First-principles data

Q: What does r²SCAN on r²SCAN+rVV10 geometries give for a surface Zr atom (bonded to 6 O, and to N of the adsorbate; 0.9 Å below the adsorbate-free surface's top heavy atom) beside intact adsorbed trisilylamine on pristine monoclinic ZrO2(-111) (adsorbed at an areal density of 0.75/nm²) (remark: at best metastable, as a reacted form is lower)?
A: The Bader charge of Zr (ground state) is 2.65 e and the Bader charge of Zr (with the core hole, counting its charge) is 2.67 e.